PET-OMAD-S (machine-learned potential) run on delafossite AgInO2 in R-3m, -1.2% biaxial strain in the (10-10) plane finished: lowest zone-center optical phonon frequency (negative if imaginary) = 77.74 cm⁻¹
r2SCAN run on Y2Ga3N5 in I4/mmm finished: lowest zone-center optical phonon frequency (negative if imaginary) = -304.6 cm⁻¹
PBE run on CaMgSi in Pnma, +2.4% uniaxial strain along [001], other dimensions held finished: lowest zone-center optical phonon frequency (negative if imaginary) = 118.5 cm⁻¹
LDA run on tetragonal lead aluminum bismuth oxide Pb2AlBiO6 in No. 123 finished: lowest zone-center optical phonon frequency (negative if imaginary) = -100.4 cm⁻¹
LDA run on In2PAs in P-4m2, +1.5% uniaxial strain along [001] finished: lowest zone-center optical phonon frequency (negative if imaginary) = 57.77 cm⁻¹
PBEsol run on monoclinic WNbAsP3 in No. 8 finished: lowest zone-center optical phonon frequency (negative if imaginary) = 140.3 cm⁻¹
rigid-ion Morse (force field) run on ZrGeSi2O8 in Cmm2 finished: lowest zone-center optical phonon frequency (negative if imaginary) = -129.8 cm⁻¹
PET-OMat-S (machine-learned potential) run on rhombohedral lithium iridium tungsten oxide Li2IrWO6 in No. 148 finished: lowest zone-center optical phonon frequency (negative if imaginary) = 103.6 cm⁻¹
CHGNet 0.3.0 (machine-learned potential) run on cubic SnBaO3, +1% strain along [111], no Poisson relaxation finished: lowest zone-center optical phonon frequency (negative if imaginary) = 70.38 cm⁻¹
LDA run on tetragonal calcium cadmium fluoride CaCdF4 in No. 123, -0.8% (100) biaxial strain (remark: doubtful) finished: lowest zone-center optical phonon frequency (negative if imaginary) = 148.3 cm⁻¹
PET-MAD-S 1.6 (machine-learned potential) run on rhombohedral hafnium zirconium tungsten iodide HfZr2WI12 in No. 166 finished: lowest zone-center optical phonon frequency (negative if imaginary) = -32.47 cm⁻¹
PET-OMat-S (machine-learned potential) run on tetragonal hafnium niobium carbide HfNbC2 in No. 123, +1.5% (001) biaxial strain finished: lowest zone-center optical phonon frequency (negative if imaginary) = 179.2 cm⁻¹
SevenNet-0 (machine-learned potential) run on monoclinic Cd3Al3InSc2O12 in No. 8 finished: lowest zone-center optical phonon frequency (negative if imaginary) = 74.12 cm⁻¹
MACE-MPA-0 (machine-learned potential) run on trigonal AgSbSeTe in No. 156 finished: lowest zone-center optical phonon frequency (negative if imaginary) = 44.77 cm⁻¹
PBE run on tetragonal tin silicide SnSi3 in No. 115, ε_biax = +3% in the (001) plane, all other strains zero finished: lowest zone-center optical phonon frequency (negative if imaginary) = 106.2 cm⁻¹
PBEsol run on orthorhombic intermetallic MgAl3 in No. 65, +1.5% (001) biaxial strain finished: lowest zone-center optical phonon frequency (negative if imaginary) = 98.32 cm⁻¹